| Formula | Symmetry | Functional | Result |
|---|---|---|---|
| Ca<sub>2</sub>Ni<sub>3</sub>Ga<sub>9</sub> | C2/c | r2SCAN | field gradient Vzz (Ca) 0.42 ×10²¹ V/m²; field gradient's asymmetry (Ca) 0.13; quadrupole coupling size (Ca) 0.411 MHz; highest NQR line (Ca) 0.088 MHz |
| RbTlCaI<sub>4</sub> | I4mm | r2SCAN+rVV10 | volume 45.9 Å³/atom |